Computed values

r2SCAN gives Mg₂ScSr in P4/mmm an electronic DOS at the Fermi energy of 0.88 per eV per atom.
r2SCAN predicts that Au3Sn2 in P-3m1 has an electronic DOS at the Fermi energy of 0.32 per eV per atom.
r2SCAN predicts that Ge₅Pt₆ in P2₁/m has an electronic DOS at the Fermi energy of 0.18 per eV per atom.
r2SCAN predicts that Pd₃Y₂Zn₅ in C2/c has an electronic DOS at the Fermi energy of 0.39 per eV per atom.
r2SCAN gives Ba₂NRh₂Sn₂ in C2/m an electronic DOS at the Fermi energy of 0.57 per eV per atom.
r2SCAN gives Sc3Ni3Al in Cmcm an electronic DOS at the Fermi energy of 0.57 per eV per atom.
r2SCAN gives TaB in Cmcm an electronic DOS at the Fermi energy of 0.20 per eV per atom.
r2SCAN gives CIrPdY₂ in P4/mmm an electronic DOS at the Fermi energy of 0.37 per eV per atom.
r2SCAN+rVV10 gives BaAg4Sb3 in P4/mmm an electronic DOS at the Fermi energy of 0.30 per eV per atom.
r2SCAN+rVV10 predicts that Ag₂Te₆TiV₂ in C2/m has an electronic DOS at the Fermi energy of 0.23 per eV per atom.
r2SCAN predicts that A15 IrTi₃ has an electronic DOS at the Fermi energy of 0.94 per eV per atom.
r2SCAN gives Sc2RhIr in P4/mmm an electronic DOS at the Fermi energy of 0.26 per eV per atom.
r2SCAN gives ScTi2Ga4 in I4/mmm an electronic DOS at the Fermi energy of 0.49 per eV per atom.
r2SCAN predicts that Ga₄La₂NiSn₂ in I4/mmm has an electronic DOS at the Fermi energy of 0.42 per eV per atom.
r2SCAN predicts that EuInPt in Pnma has an electronic DOS at the Fermi energy of 0.86 per eV per atom.
r2SCAN gives Ni3Ir in Cmmm an electronic DOS at the Fermi energy of 1.00 per eV per atom.
r2SCAN predicts that B₄CrPr in Pbam has an electronic DOS at the Fermi energy of 0.057 per eV per atom.
r2SCAN gives GaNi₈P₂ in P1̄ an electronic DOS at the Fermi energy of 0.60 per eV per atom.
r2SCAN predicts that GaMg₅Rh₆ in Immm has an electronic DOS at the Fermi energy of 0.41 per eV per atom.
r2SCAN predicts that CaPtSn in Pnma has an electronic DOS at the Fermi energy of 0.38 per eV per atom.
r2SCAN predicts that AlHf₂Ni₂ in Cmmm has an electronic DOS at the Fermi energy of 0.62 per eV per atom.
r2SCAN predicts that In₈Mg₂Pd in P4/mmm has an electronic DOS at the Fermi energy of 0.38 per eV per atom.
r2SCAN predicts that BiPd₉Ti₂ in P4/mmm has an electronic DOS at the Fermi energy of 0.42 per eV per atom.
r2SCAN predicts that Al₃CeCu in I4mm has an electronic DOS at the Fermi energy of 0.36 per eV per atom.
r2SCAN predicts that Ga₅La₂Pd₅ in Pmmm has an electronic DOS at the Fermi energy of 0.52 per eV per atom.
r2SCAN predicts that CuIn₃Mg₂ in Cmcm has an electronic DOS at the Fermi energy of 0.32 per eV per atom.
r2SCAN predicts that Y2NiPtAl4 in Amm2 has an electronic DOS at the Fermi energy of 0.35 per eV per atom.
r2SCAN predicts that P₂ScTi₂Zr in I4mm has an electronic DOS at the Fermi energy of 0.57 per eV per atom.
r2SCAN gives AlFeTi in Pnma an electronic DOS at the Fermi energy of 0.44 per eV per atom.
r2SCAN predicts that Hf₂RuV₂ in I4/mmm has an electronic DOS at the Fermi energy of 0.55 per eV per atom.
r2SCAN predicts that Ru₂Sc₄Sn₅ in P2/m has an electronic DOS at the Fermi energy of 0.51 per eV per atom.
r2SCAN predicts that CaRh₃ in C2/m has an electronic DOS at the Fermi energy of 1.07 per eV per atom.